Task: estimate the PBE result for Ti(Mn) in NaMnO2 (P-1, triclinic) (1 in 8).
Answer: a-axis lattice constant 2.896 Å, unit-cell edge length b 3.198 Å, unit-cell parameter c 5.598 Å, mean dopant-site bond length (CN = 4) 1.978 Å and per-atom volume change ΔV/V0 -0.777 %

Task: estimate the PBE result for InGaAl2O6 (R3).
Answer: a-axis lattice constant 5.054 Å and unit-cell parameter c 13.73 Å

Task: estimate the PBE result for the LaAlGe(110) surface (I4_1md, tetragonal) (7.7 Å film).
Answer: average distance from each atom to its closest neighbor 2.716 Å, separation of the film's two opposite outermost atomic planes 6.110 Å and closest atom–atom distance 2.483 Å

Task: estimate the PBEsol result for a (110) film of ScAu2In (about 7 Å thick).
Answer: electron work function 4.25 eV